DFT results

Q: What does HSE give for the neutral point defect Ga(Al) in tetragonal Ga₃Al₂N₂P₃ (#119) (50-atom simulation cell, with respect to the elemental phases)?
A: The defect formation energy is 1.01 eV.

Task: estimate the r²SCAN result for a neutral Ni vacancy in Nb3Ni (Pm-3n) (32-atom cell, Ni-rich).
Answer: defect formation energy 3.36 eV

Q: What does HSE give for the (0 1 0) monoclinic In₃AsS₃ surface (#8) (6.1 Å thick)?
A: The E_vac − E_VBM is 6.16 eV.

Q: What does r²SCAN+D3(BJ)-ATM give for the (1 0 0) orthorhombic MgZn₂SSe₂ surface (#44) (9.9 Å thick)?
A: The EA is 3.32 eV.

Task: estimate the rVV10 result for a sheet of Sr2TeBr2 (R-3m) (2 layers).
Answer: E_vac − E_VBM 5.91 eV

Q: What does r²SCAN+D3(BJ)-ATM give for a neutral Pd vacancy in CaPd2Ga3 (P6/mmm) (36-atom cell)?
A: The electronic DOS in a window of about ±0.4 eV centered on the Fermi energy is 0.406 states/eV per atom.

Q: What does r²SCAN give for a neutral N vacancy (site 4 of 4) in Y2InAlN4 (Pm) (32-atom cell)?
A: The total spin moment ms of the cell is 1 μB and the largest atomic spin magnetic moment is 0.136 μB.

Task: estimate the HSE result for the neutral point defect v(Pb) in orthorhombic CsPbI₃ (#63) (30-atom simulation cell, with respect to the elemental phases) (remark: doubtful: it includes the strain energy of another functional's geometry).
Answer: defect formation energy 4.05 eV

Task: estimate the r²SCAN result for the neutral point defect Zrᵢ in cubic Ba₂ScZrO₆ (#225) (supercell of 30 atoms).
Answer: maximum displacement of a host atom from its unrelaxed position 1.042 Å

Q: What does r²SCAN give for the point defect H(O) (site 1 of 4) in monoclinic LaVO₄ (1-in-16 replacement)?
A: The energy of substitution is 4.58 eV.

Task: estimate the GGA-PBEsol result for orthorhombic Pt₃ZnSb₂ (#63).
Answer: electronic DOS in a window of about ±0.4 eV centered on the Fermi energy 0.387 states/eV per atom, shear modulus (VRH average) 39.83 GPa, Young's modulus E in the Hill approximation 109.0 GPa, isotropic Poisson ratio (VRH) 0.368, longitudinal sound speed in the polycrystalline material 3.833 km s⁻¹ and aggregate shear-wave velocity VS 1.750 km s⁻¹

Task: estimate the SG4 result for the point defect S(P) in tetragonal BaPt₂P (#141) (1-in-8 replacement).
Answer: energy of substitution -0.13 eV

Task: estimate the LDA result for rhombohedral PdPt₃Te₅Se₃ (#146).
Answer: ΔE_mix vs. R3̄ PdPt₃Se₈ and R3̄ PdPt₃Te₈ 7.090 meV per atom, isotropic Poisson ratio (VRH) 0.366, longitudinal sound speed in the polycrystalline material 4.009 km s⁻¹, aggregate shear-wave velocity VS 1.845 km s⁻¹ and Debye temperature from elastic constants 222.1 K

Q: What does optB88-vdW give for a neutral In vacancy (site 2 of 5) in In2PAs (Pmm2) (32-atom cell) (remark: doubtful: the moment doesn't fit the electron count, so bands are partly filled on this k-mesh)?
A: The computed HOMO-LUMO energy gap ΔEHL is 0.000 eV.

Q: What does PET-OMat-S (machine-learned potential) give for the point defect Sn(Al) in tetragonal MoPd₆Al (#123) (1-in-4 replacement)?
A: The energy of substitution is 0.78 eV.

Q: What does TM give for monoclinic Sc₄BBr₃Cl₂ (#12) (remark: doubtful: it includes the strain energy of another functional's geometry)?
A: The E_f is -1.63 eV/atom.